First-principles data

r2SCAN+rVV10 predicts that the reaction Zn-O + NH3 → Zn-NH2 + H-O of one molecule with one Zn-O bond in amorphous phase of InGaZnO$_{4}$ (at one 1.97 Å bond picked for a low transition state, with the attacked Zn bonded to 5 O, and the leaving O to 2 Zn, 1 Ga and 1 In at angles of 91°, 104° and 148° to the bond, in the product) (remark: a learned potential made the glass; other bonds change too; the attacked bond doesn't fully break) has a Zn–O distance for the scissile bond (attacked to departing atom) of 2.14 Å, an interatomic distance from the attacked Zn center to the N of the reacting molecule of 1.99 Å, a d(N_molecule–H_transferred) of 3.54 Å and an internuclear distance r from the migrating H to the leaving-group O of 1.01 Å. r²SCAN predicts that a Ge atom occupying a Ta lattice site in Ta$_{4}$N$_{3}$ in I4/mmm, #139 (vacancy-ordered rock-salt structure, the lowest of the inequivalent sites) (remark: not checked against measurements; the ideal crystal is unstable in this method) has a solution energy of Ge relative to bulk Ge and bulk Ta of 2.33 eV. LAK with a full core hole on r2SCAN geometries gives an O atom (neighbours Ga at 1.86 Å (which has 4 O), Ga at 1.89 Å (4 O), Zn at 1.97 Å (4 O)) in amorphous Ga-Zn-O with Ga:Zn = 1:1 (defect-free, quenched sample 8, 1 eV broadening, energy scale calibrated to ZnO's measured peak) (remark: not checked against measurements; a learned potential made the glass) an absolute height of the 1st of 4 peaks in the oxygen K-edge absorption spectrum of 0.97 Mb, a σ$_{abs}$ at O K-edge peak 2 of 4 of 1.14 Mb, a photoabsorption cross-section σ at the 3rd of 4 O K-edge peaks of 0.35 Mb and a cross section at the 4th of 4 maxima in the O K-edge XANES of 0.35 Mb. r²SCAN gives a Ga atom (with a share of the trapped electrons; neighbours O at 1.86, 1.87 and 1.91 Å; nearest metal Ga at 2.40 Å; 2.39 Å from the defect) at interstitial H (charge -1; as a hydroxyl; nearest metals Ga at 2.3 Å, Ga at 2.4 Å, Ga at 2.4 Å, Zn at 2.7 Å and Ga at 3.1 Å) in amorphous Ga-Zn oxide (Ga:Zn = 5:1) (remark: not checked against measurements; a learned potential made the glass; metals trap two of the electrons; includes a lasting rearrangement of the glass; without the cell's charged background, about 0.2 eV higher per unit of positive charge; with the core hole its sign may differ) a Ga 1s binding energy shift in the initial-state approximation, relative to the Ga mean in the pristine film of -0.46 eV and an initial-state chemical shift of the Ga 1s XPS binding energy from the same atom's defect-free value of -0.18 eV. HSE predicts that an O vacancy with added 2 H near the interface of amorphous La2O3 on amorphous SiO2 (1.8 Å into the amorphous La2O3 from interface 1) (remark: one site in one model; includes a wider rearrangement of the stack; this method missed its lab check) has an E$_{t}$ − E$_{v}$ (+2/0), a-La$_{2}$O$_{3}$ of 3.34 eV. B2GP-PLYP-D3(BJ)//ωB97X-D3(BJ) gives the gas-phase dissociative ionization e⁻ + SeH(SMe) → SeH + SMe⁺ (rearranged) + 2 e⁻ (remark: not checked against measurements) a thermochemical onset at 0 K of 10.18 eV. optB88-vdW//rev-vdW-DF2 gives the reaction CH2NH* → CHNH* + H* on Al/Cu-terminated η2-CuAl(001) (axes b < c < a) (remark: the same calculation in rev-vdW-DF2 missed its lab check) a forward activation barrier from the adsorbed reactant of 0.70 eV and an apparent activation barrier, referenced to the gas-phase reactant of -1.59 eV. r2SCAN+rVV10 gives the short-circuited Pt/o-Hf$_{0.5}$Zr$_{0.5}$O$_{2}$/Pt heterostructure (polar Pca2_1 phase, all layers (111)-oriented) (6 cation planes thick, ordered alloy, fcc Pt strained to fit the film, abrupt single-domain model, polarization counted from cubic fluorite, polarized from bottom to top, with one O vacancy just under cation plane 3 from the bottom (by its place in the cubic fluorite), on a site that is fourfold in the bulk, one per 45 Å², neutral cell) (remark: not checked against measurements; an electrode reconstructed) a number of electrons accepted from the defect by the atoms of the bottom electrode itself, from Bader charge analysis of 1.00 and a number of electrons donated by the defect to the top electrode's own atoms (Bader analysis) of -0.06. r²SCAN predicts that a N interstitial in W$_{2}$C in P$\bar{3}$1m, #162 (most stable site, N takes a site of C and pushes that atom out, N next to 6 W, host C displaced off the lattice sites) has a q$_{Bader}$(N) of -1.65 e and a V$_{Bader}$(N) of 8.7 Å^3. HSE06 + transition-state theory with r2SCAN prefactors predicts that interstitial H in non-crystalline In-Hf oxide of metal ratio In:Hf = 5:1 (155-atom sample no. 1) (remark: a learned potential made the glass; the activation energy is too high, to judge by measurements on In-Ga-Zn oxides) has a log10 D (cm²/s) at 100 °C, q = +1 of -18.5, a log10 D (cm²/s) at 200 °C, q = +1 of -14.9, a log10 D (cm²/s) at 300 °C, q = +1 of -12.5 and a log10 D (cm²/s) at 400 °C, q = +1 of -10.8. PBEsol ΔSCF on r2SCAN geometries gives a Ca atom occupying a Ga lattice site adjacent to a Hf atom occupying a Ga lattice site in β-Ga$_{2}$O$_{3}$ in C2/m, #12 (charge 0, on the Ga site with 6 O at 1.94 to 2.07 Å, atom: Hf with 6 O at 1.96 to 2.16 Å, part of the defect) (remark: such values missed their lab check, which had only other elements; the frozen core may make Hf's shifts 10 to 20% too large) a ΔE$_{B}$(Hf 4f) relative to Hf_Ga (q = +1) of -0.60 eV. harmonic transition-state theory on optB88-vdW//rev-vdW-DF2 gives the elementary step BH$_{3}$* → BH$_{2}$* + H* on B-covered Rh(211) with 10.3 preadsorbed B atoms per nm² (1.07 nm² cell) (remark: the same calculation in rev-vdW-DF2 missed its lab check on clean surfaces' barriers) a 200 °C forward rate constant, log10(k/s⁻¹) of 10.3, a 300 °C forward rate constant, log10(k/s⁻¹) of 10.9, a 400 °C forward rate constant, log10(k/s⁻¹) of 11.3, a log10 of the backward rate constant in site⁻¹ s⁻¹ at 300 °C and unit coverages of 6.8 and a log10 of the reactive sticking coefficient at 300 °C of 0.0. RPBE//rev-vdW-DF2 predicts that Ru(CO)$_{5}$ adsorbed on O-precovered Ru(0001) with 10.1 O atoms per nm² (1.59 nm² cell) (remark: the same calculation in rev-vdW-DF2 missed its lab check on clean surfaces; an adsorbed state may be short-lived) has an E$_{ads}$ (negative if bound) of 0.03 eV. HSE predicts that a Pt atom occupying a Hf lattice site in ordered Hf$_{0.5}$Zr$_{0.5}$O$_{2}$ in Cmmm, #65 (with the pure elements as reservoirs) (remark: a hybrid suits this metal reservoir poorly; not checked against measurements) has an E$_{form}$ at the VBM (q = -2) of 16.48 eV and an E$_{form}$ at the VBM (q = -4) of 24.43 eV. PBEsol on HSE06 geometries gives a F atom occupying an O lattice site adjacent to an In atom occupying a Hf lattice site in baddeleyite-type HfO$_{2}$ (charge -1, spin 1/2, on the O site with 3 Hf at a mean 2.08 Å, about C1 symmetry, nucleus: In with 6 O at 2.16 to 2.41 Å and 1 F at 2.28 Å, part of the defect and with the most spin) (remark: this charge is never the stable one) a net spin within the atom's Voronoi cell of 0.345 electrons. LAK on r2SCAN geometries predicts that an H atom (neighbours In at 1.79 Å (which has 5 O), Ga at 2.02 Å (5 O), Zn at 2.04 Å (4 O); nearest O at 2.37 and 2.41 Å) at an O vacancy with one H 3.8 Å away (charge 0; as H on metal; the missing O was bonded to 1 In and 2 Ga; the metals nearest to the vacant site are In at 1.5 Å, Ga at 1.8 Å, Zn at 2.3 Å, Ga at 2.8 Å and Zn at 3.7 Å) in amorphous indium gallium zinc oxide with an atomic ratio of In:Ga:Zn = 1:2:1 (remark: not checked against measurements; a learned potential made the glass; this form is never the stable one in HSE06) has a ¹H isotropic hyperfine coupling constant of 18.5 MHz, a ¹H HFCC (smallest-magnitude principal component) of 17.5 MHz, a ¹H hyperfine coupling tensor principal component (intermediate in magnitude) of 17.8 MHz and a principal ¹H hyperfine coupling constant of greatest magnitude of 20.1 MHz.